First-principles data

## amorphous InGaZnO$_4$, In atom (with a share of the trapped electrons; neighbours O at 2.10, 2.21, 2.34 and 2.41 Å; nearest metal In at 2.98 Å; 2.09 Å from the defect) at an O vacancy with one H 4.1 Å away (charge -1; as H on metal; the missing O was bonded to 2 Ga and 1 Zn; the metals nearest to the vacant site are In at 2.0 Å, In at 2.1 Å, In at 2.4 Å, Ga at 2.8 Å and Ga at 3.5 Å)
LAK ΔSCF on r²SCAN geometries results
remark: not checked against measurements; a learned potential made the glass; it may ionize in a larger cell; metals trap two of the electrons, and in HSE06 such forms are almost never as stable as charge +1; without the cell's charged background, about 0.2 eV higher per unit of positive charge
core-level In 3d binding-energy shift (relative to its element's mean in the defect-free film): -0.88 eV

## amorphous mixed oxide of indium, gallium and zinc in the atomic proportions 5:1:6, In atom (with a share of the trapped electrons; neighbours O at 2.08, 2.16 and 2.55 Å; nearest metal Zn at 2.50 Å; 3.32 Å from the defect) at an O vacancy holding one H (charge -1; as H on metal; the missing O was bonded to 3 In and 1 Zn; nearest metals Zn at 1.7 Å, In at 1.9 Å, In at 2.7 Å, Zn at 3.1 Å and In at 3.2 Å)
r²SCAN ΔSCF results
remark: not checked against measurements; a learned potential made the glass; metals trap two of the electrons, and in HSE06 such forms are almost never as stable as charge +1; without the cell's charged background, about 0.2 eV higher per unit of positive charge
core-level In 3d binding-energy shift (relative to its element's mean in the defect-free film): 0.00 eV

## amorphous indium zinc oxide with an atomic In:Zn ratio of 1:1, In atom (with a share of the trapped electrons; neighbours O at 2.12, 2.22, 2.29 and 2.38 Å; nearest metal Zn at 2.84 Å; 1.95 Å from the defect) at an O vacancy with one H 3.6 Å away (charge -1; as H on metal; the missing O was bonded to 1 In and 3 Zn; the metals nearest to the vacant site are In at 2.0 Å, Zn at 2.1 Å, In at 2.4 Å, In at 2.6 Å and Zn at 3.1 Å)
HSE06 ΔSCF on r²SCAN geometries results
remark: not checked against measurements; a learned potential made the glass; it may ionize in a larger cell; metals trap two of the electrons, and in HSE06 such forms are almost never as stable as charge +1; without the cell's charged background, about 0.2 eV higher per unit of positive charge
core-level In 3d binding-energy shift (relative to its element's mean in the defect-free film): -0.74 eV

## amorphous In-Ga-Zn oxide (In:Ga:Zn = 1:4:1), metal with a share of the trapped electrons at an O vacancy (charge 0)
LAK ΔSCF on r²SCAN geometries results
remark: not checked against measurements; a learned potential made the glass; some sites may ionize in a larger cell; some sites include a lasting rearrangement of the glass
core-level In 3d binding-energy shift (relative to its element's mean in the defect-free film, mean over 10 sites where that is In): -0.28 eV
core-level In 3d binding-energy shift (relative to its element's mean in the defect-free film, lowest of 10 sites where that is In): -1.15 eV
core-level In 3d binding-energy shift (relative to its element's mean in the defect-free film, highest of 10 sites where that is In): 0.14 eV
scatter (1σ) of the core-level In 3d binding-energy shift (over 10 sites where that is In): 0.39 eV

## amorphous mixed oxide of indium, gallium and zinc in the atomic proportions 1:1:4, In atom (with a share of the trapped electrons; neighbours O at 2.08 and 2.13 Å; nearest metal Zn at 2.86 Å; 3.28 Å from the defect) at interstitial H (charge -1; as a hydroxyl; nearest metals Ga at 2.5 Å, Zn at 2.6 Å, Zn at 2.6 Å, Zn at 2.9 Å and Ga at 2.9 Å)
r²SCAN ΔSCF results
remark: not checked against measurements; a learned potential made the glass; it may ionize in a larger cell; metals trap two of the electrons, and in HSE06 such forms are almost never as stable as charge +1; without the cell's charged background, about 0.2 eV higher per unit of positive charge
core-level In 3d binding-energy shift (relative to its element's mean in the defect-free film): -0.70 eV

## amorphous mixed oxide of indium, gallium and zinc in the atomic proportions 4:2:3, In atom (neighbours O at 2.10, 2.13, 2.15, 2.15 and 2.20 Å; nearest metal Zn at 3.24 Å; 2.14 Å from the defect) at an O vacancy (charge +2; the missing O was bonded to 2 In, 1 Ga and 1 Zn; nearest metals In at 2.1 Å, Zn at 2.3 Å, Ga at 2.5 Å, In at 2.7 Å and In at 3.4 Å)
HSE06 ΔSCF on r²SCAN geometries results
remark: not checked against measurements; a learned potential made the glass; without the cell's charged background, about 0.2 eV higher per unit of positive charge
core-level In 3d binding-energy shift (relative to its element's mean in the defect-free film): 0.51 eV

## amorphous SiO$_2$ on an amorphous InGaZnO$_4$ substrate (structural model 2), In atom (bonded to 5 O at 2.06 to 2.27 Å and 1 F at 2.37 Å; bonded to the added F; 2.6 Å into the amorphous InGaZnO4 from the interface) at an O vacancy with added F (charge +1; 1.9 Å into the amorphous InGaZnO4 from the interface) in a stack
PBEsol ΔSCF on HSE06 geometries results
remark: atoms' shifts narrowly missed their lab check; one small model of the interface
core-level In 3d binding-energy shift (relative to the mean line inside the amorphous InGaZnO4 without the defect): 0.29 eV
initial-state part of the In 3d shift (relative to the mean line inside the amorphous InGaZnO4 without the defect): 0.19 eV
final-state (screening) part of the In 3d shift (relative to the mean line inside the amorphous InGaZnO4 without the defect): 0.10 eV

## amorphous mixed oxide of indium, gallium and zinc in the atomic proportions 3:1:1, In atom (with a share of the trapped electrons; neighbours O at 2.03, 2.10 and 2.21 Å; nearest metal In at 2.71 Å; 3.85 Å from the defect) at interstitial H (charge -1; as a hydroxyl; nearest metals Zn at 2.4 Å, Zn at 2.7 Å, In at 2.7 Å, In at 2.9 Å and In at 2.9 Å)
HSE06 ΔSCF on r²SCAN geometries results
remark: not checked against measurements; a learned potential made the glass; metals trap two of the electrons, and in HSE06 such forms are almost never as stable as charge +1; includes a lasting rearrangement of the glass; without the cell's charged background, about 0.2 eV higher per unit of positive charge
core-level In 3d binding-energy shift (relative to its element's mean in the defect-free film): -0.29 eV